Simulation summary

We ran HSE06 on Pd₃Na₂O₄ (space group Immm) (-2% [001] uniaxial strain) (remark: without LO-TO splitting) and found that its maximum zone-center phonon frequency (no LO-TO splitting) is 615 cm^-1.
We ran PBEsol on Zn₂HgBeS₄ (space group R3m) (remark: without LO-TO splitting) and found that its maximum zone-center phonon frequency (no LO-TO splitting) is 599 cm^-1.
When AgTlTe (space group Pnma) (+1.6% biaxial strain in the (001) plane) is calculated with r2SCAN (remark: without LO-TO splitting), the maximum zone-center phonon frequency (no LO-TO splitting) is 127 cm^-1.
We ran r2SCAN on PtPdMg₂Sr₂Si₄ (space group C222) ((100) plane strained biaxially by +0.75%) (remark: without LO-TO splitting) and found that its maximum zone-center phonon frequency (no LO-TO splitting) is 382 cm^-1.
When CaAuZn2Si (space group I4mm) (-3.6% uniaxial strain along [100], other dimensions held) is calculated with PET-OMAD-S (machine-learned potential) (remark: without LO-TO splitting), the maximum zone-center phonon frequency (no LO-TO splitting) is 359 cm^-1.
When Ca2AuCuP2 (space group P-6m2) (-1% biaxial strain in the (10-10) plane) is calculated with PBEsol (remark: without LO-TO splitting), the maximum zone-center phonon frequency (no LO-TO splitting) is 313 cm^-1.
When Na₂CsBN₂ (space group I4/mmm) is calculated with PBEsol (remark: without LO-TO splitting), the maximum zone-center phonon frequency (no LO-TO splitting) is 1646 cm^-1.
When Sn₄Ge₇Pb (space group P3m1) is calculated with r2SCAN (remark: without LO-TO splitting), the maximum zone-center phonon frequency (no LO-TO splitting) is 257 cm^-1.
When HgMgTe₂ (space group P4̄m2) (+1% biaxial strain parallel to (001), zero out-of-plane strain) is calculated with BLYP (remark: without LO-TO splitting), the maximum zone-center phonon frequency (no LO-TO splitting) is 235 cm^-1.
We ran PET-OMAD-S (machine-learned potential) on InGeSb (space group R-3m) (remark: without LO-TO splitting) and found that its maximum zone-center phonon frequency (no LO-TO splitting) is 212 cm^-1.
We ran SevenNet-0 (machine-learned potential) on La₃As₂S (space group Immm) (remark: without LO-TO splitting) and found that its maximum zone-center phonon frequency (no LO-TO splitting) is 192 cm^-1.
When CuGaAl (space group F-43m) is calculated with SevenNet-0 (machine-learned potential) (remark: without LO-TO splitting), the maximum zone-center phonon frequency (no LO-TO splitting) is 242 cm^-1.
When Ga₂CaB₂O₇ (space group R32) (at 2 gigapascals) is calculated with r2SCAN (remark: without LO-TO splitting), the maximum zone-center phonon frequency (no LO-TO splitting) is 1285 cm^-1.
We ran rVV10 on Zr₃S₂Se₄ (space group P3̄m1) ((0001) plane strained biaxially by +1%) (remark: without LO-TO splitting) and found that its maximum zone-center phonon frequency (no LO-TO splitting) is 298 cm^-1.
We ran HSE06 on GaZnSm₂ (space group P4/mmm) (remark: without LO-TO splitting) and found that its maximum zone-center phonon frequency (no LO-TO splitting) is 142 cm^-1.
When GeMo₃C₃Sn (space group Amm2) is calculated with PBEsol (remark: without LO-TO splitting), the maximum zone-center phonon frequency (no LO-TO splitting) is 702 cm^-1.